Computed values

At the r²SCAN ΔSCF on r²SCAN+rVV10 geometries level, a C atom (bonded to 2 H, N and C) of intact adsorbed HNEtMe on amorphous Al2O3 with 7.2 OH per nm² (coverage 0.90 per nm²) (remark: not checked against measurements; one small patch, and a learned potential made the glass; the surface is metastable, as it has a lower form) shows a core-level C 1s binding-energy shift (relative to C bonded to 2 H, N and C in gaseous HNEtMe) of -0.08 eV, an initial-state part of the C 1s shift (relative to C bonded to 2 H, N and C in gaseous HNEtMe) of 0.86 eV and a final-state (screening) part of the C 1s shift (relative to C bonded to 2 H, N and C in gaseous HNEtMe) of -0.94 eV. At the rev-vdW-DF2//r²SCAN+rVV10 level, Al(tBu)3 adsorbed on α-cristobalite SiO2(101) with 4.9 single silanols per nm² (0.61 intact molecules per nm²) (remark: the same calculation in r2SCAN+rVV10 missed its lab check) shows a binding energy to the surface (negative if bound) of -1.29 eV. According to DFT (PBEsol), the Σ9 (5 5 11)/(1 1 13)[1-10] asymmetric tilt grain boundary in diamond-cubic Si (remark: not checked against measurements; a lower structure may exist; may not be converged) has a work of separation per unit area of 2.49 J/m². At the r²SCAN+rVV10 level, a parallel bilayer of PtSe2 on HfSe2 with its upper layer shifted 1/6 of the cell's long diagonal from AbC CaB stacking (sites lettered from the bottom, anions in capitals, strained to a common lattice, AbC AbC is at 1/3) (remark: not checked against measurements) shows an E − E(AbC AbC) of 59.48 meV per unit cell, a vertical distance between the nearest atomic planes of adjacent layers of 3.475 Å and an electrostatic potential of the top vacuum region relative to the bottom one of 32.3 mV. According to transition-state theory on r²SCAN+rVV10 (no better than guessing on published processes), the initial uptake of tetrakis(dimethylamido)hafnium after the inhibitor acetylacetone (enol) (100 Pa; a layer with a one-molecule gap in each cell wherever it stays) on clean W(110) vs. a-Si3N4 bearing 4.3 NH2/nm² and 4.3 NH/nm² (precursor pressure of 10 Pa) (remark: this method missed its lab check on sticking probabilities; first steps on ideal surfaces, not a film's selectivity; one patch of a glass that a learned potential made; the slab has a lower form; this approach missed its lab check on selectivity; uptake on W(110) is rough) has a decadic logarithm of the uptake rate ratio r(W(110))/r(Si3N4) at 150 °C of -2.6, a decadic logarithm of the uptake rate ratio r(W(110))/r(Si3N4) at 250 °C of -2.5 and a decadic logarithm of the uptake rate ratio r(W(110))/r(Si3N4) at 350 °C of -2.2. According to rev-vdW-DF2, Al-terminated θ-CuAl2(001) with an adlayer of Si atoms (periodic surface cell of 1.46 square nanometres) has a Φ at 0.7 adsorbates per nm² of 4.21 eV, a mean net charge per adsorbate from Bader analysis, coverage 0.7 per nm² of -1.31 e, a Φ at 2.7 adsorbates per nm² of 4.58 eV, a mean net charge per adsorbate from Bader analysis, coverage 2.7 per nm² of -1.23 e, a Φ at 5.5 adsorbates per nm² of 4.85 eV and a mean net charge per adsorbate from Bader analysis, coverage 5.5 per nm² of -1.16 e. At the r²SCAN with HSE06 band edges + a polaron self-interaction correction level, Na on Al's site in ScAl7N8 (Cm) (an ordered alloy, on the 2a site with 4 N neighbours at a mean 1.91 Å, in the growth that favours it most, with chemical potentials relative to the elements of 0 eV for Na and -2.23 eV for Al) (remark: a lower state may be missing; the host itself is unstable; the chemical potentials are unsure; not converged with the cell's size; not checked against measurements) shows a formation energy in the -1 charge state with the Fermi level at the valence band maximum of 6.03 eV. At the r²SCAN+rVV10 level, O2 adsorbed on the clean Ru(0001) surface (coverage 0.99 per nm², reacted: split into 2 × O (on Ru), 1 O-O bond opened) (remark: this method missed its lab check; other products may be lower) shows an E_ads for reactive adsorption from the gas phase (negative if exothermic) of -6.03 eV. According to transition-state theory on rev-vdW-DF2//r²SCAN+rVV10, the reaction Mo(NtBu)2(NMe2)2 → C12H29MoN4* + H* (by C-H scission, with the H going to the surface's N; Mo(NtBu)2(NMe2)2 = bis(tert-butylimido)bis(dimethylamido)molybdenum) on clean TiN (100) facet (1.78 nm² supercell, gas pressure 10 Pa) (remark: this method missed its lab check on sticking probabilities; other bonds change too; the product can fall back, so it assumes a further step that takes 1 s; the product is barely a minimum; with estimated vibrations) has a log₁₀ of the net reaction rate per surface site (s⁻¹) at 150 °C, side reactions ignored of -19.3, a log₁₀ of the net reaction rate per surface site (s⁻¹) at 250 °C, side reactions ignored of -15.3, a log₁₀ of the net reaction rate per surface site (s⁻¹) at 350 °C, side reactions ignored of -12.5 and a log₁₀ of the net reaction rate per surface site (s⁻¹) at 450 °C, side reactions ignored of -10.5. At the r²SCAN+rVV10 level, a free-standing (101) film of 4 cation layers cut from anatase (I41/amd) TiO2 (2×1 cell, with 4 HF taken up on each face per 39 Å² cell) (remark: not checked against measurements; some molecules are loosely bound and turn easily; sensitive to the arrangement of H) shows a mean bond length of F bound to 1 cation (at the face with the lower vacuum level) of 1.87 Å, a mean Bader charge of F bound to 1 cation (at the face with the lower vacuum level) of -0.70 e, an average bond length of 2-fold coordinated F at the surface with the lower vacuum level of 2.01 Å, a mean net Bader charge of F with 2 nearest-neighbor cations at the face with the lower E_vac of -0.72 e, a mean Bader charge of FH bound to no cations (at the face with the lower vacuum level) of -0.01 e and an average bond length of 2-fold coordinated O at the surface with the lower vacuum level of 1.87 Å. At the r²SCAN+rVV10 with PBEsol's Born charges and ε∞ level, GdScO3 (perovskite) (fully relaxed Pnma, axes a_pc ≤ b_pc ≤ c_pc, single-domain response at 0 K and constant strain) shows a static dielectric tensor component ε_aa of 27.0, an ε_b(0) of 23.2 and a static permittivity parallel to the c axis of 23.2. According to r²SCAN+rVV10, a surface Mo atom (bonded to 10 Mo, and to S of the adsorbate; level with the adsorbate-free surface's top heavy atom; one of 2 alike) beside the adsorbed product of the step EtSH → SEt* + H* (EtSH dissociates at a bond to H) on bare Mo(110) (coverage 0.89 per nm²) (remark: the product may have lower forms) has a smallest bond length d(Mo–Mo) of 2.68 Å, a largest bonded Mo–Mo distance of 3.23 Å and a Mo–S bond length to the adsorbate of 2.41 Å. At the PBE0-D3(BJ)/SMD//B3LYP-D4 level, the aqueous cleavage of the Al-O bond of Al(OH)2(H2O)-OSi(OH)3 (a cluster model of a silicate of Al) by NH2OH (by its O) (3 additional explicit H₂O, etchant at 1 mol L⁻¹, path starting with binding of the new group at the metal center) (remark: this method missed its lab check; the change with temperature is unreliable; the metal has fewer neighbors than in many solids, so may react far more easily than its film; the metal may hold too few waters; ωB97M-V's barriers on metals are below measured ones; forms with a further bridge, which can be much lower, were left out) shows a log10 of the reaction rate per bond in 1/s from the Eyring equation at 80 °C with 1 M etchant of 4.1. According to transition-state theory on r²SCAN+rVV10, the reaction [C2H4S2]H* + MoCl5 → [C2H4S2]MoCl4* + HCl at a full inhibitor layer of 1,2-ethanedithiol (bound by ethanedithiol + NH2* → C2H5S2* + NH3; 3.4 per nm²), less one molecule per cell, on NH2/NH-terminated amorphous Si3N4 (4.3 NH2/nm², 4.3 NH/nm²) (1.16 nm² supercell, gas pressure 10 Pa) (remark: not checked against measurements; its edge-sharing tetrahedra may be unusually reactive; one patch of a glass that a learned potential made; the reference layer relaxed to a lower form; the slab has a lower form; with estimated vibrations) has an Arrhenius activation energy referenced to the adsorbed state at 400 °C of 0.74 eV, a log10 A (s⁻¹), reaction from the adsorbed state, 400 °C of 13.2, a decadic logarithm of the rate coefficient in s⁻¹ for reaction out of the adsorbed state at 400 °C of 7.6, a log10 of the reverse rate constant in s⁻¹ at 400 °C of 10.2 and a log10 of the reaction probability per impingement at T = 400 °C of -0.6. At the HSE06 hybrid DFT level, H interstitial near the interface of noncrystalline SiO2 on noncrystalline InGaZnO4 (model 2) (on the a-SiO2 side, 2.0 Å from interface 2, bonds: 1 O at charge +1, 1 Ga and 1 In at charge -1) (remark: one site in one model; one charge is only metastable; its depth differs with its charge; this method missed its lab check; includes rebonding) shows a mass-weighted structural difference between the equilibrium geometries in charge states +1 and -1 of 12.7 amu^½ Å. At the r2SCAN meta-GGA level, a Ga atom (bonded to 4 O at 1.83 to 1.90 Å) in low-density amorphous InGaZnO4 (5.53 g/cm³) (no defects, quench #6) (remark: such values missed their lab check; a learned potential made the glass; the sign means little, as η is near 1) shows a ⁷¹Ga C_Q of -17.5 MHz and a η (EFG) of 0.98.